Calculated properties

[r2SCAN+rVV10] InGa3S4 (P3m1), Te substituting for S (site 2 of 4), 1 in 16 (remark: doubtful: it includes the strain energy of another functional's geometry): substitution energy = 1.04 eV
[DFT (PBE)] rock-salt ScN, sulfur-on-nitrogen substitution, 1 in 16: computed gap between filled and empty levels = 0.000 eV
[DFT (PBEsol)] orthorhombic ordered Ta0.75Nb0.25N (No. 25), molybdenum-on-tantalum substitution (site 2 of 3), 1 in 12: density of states within about 0.4 eV of the Fermi level = 0.087 states/eV per atom
[DFT (PBEsol)] trigonal C1 Hf3 N5 Zr3 (No. 157): formation energy = -1.75 eV per atom
[PET-MAD-S 1.6 (machine-learned potential)] tetragonal Hf4 N3 (No. 139), (1 0 0) surface, 6.7 Å film: surface energy = 1.81 J/m²
[DFT (PBE)] monoclinic As2 Ba1 Ni2 (No. 12), (0 0 1) surface, 7.9 Å film: work function = 4.00 eV
[DFT (PBEsol)] CsRbMnF6 (F-43m), Sb substituting for Mn, 1 in 4: net spin moment of the cell = 9.999 μB, largest spin moment on one atom = 3.011 μB
[DFT (PBEsol)] hexagonal Mo1 N2 Ti1 (No. 187), (11-20) surface, 5.7 Å film: work function = 4.04 eV